Calculated properties

We ran HSE06 ΔSCF on r2SCAN geometries on the (La$_\text{Zr}$–Ta$_\text{Zr}$) defect complex in monoclinic zirconium(IV) oxide (charge 0, atom: Ta with 7 O at 1.94 to 2.24 Å, part of the defect) (remark: such values missed their lab check, which had only other elements; the frozen core may make Ta's shifts 10 to 20% too large) and found that its Ta 4f core-level binding energy shift relative to substitutional Ta on the Zr site in charge state +1 is -0.32 eV.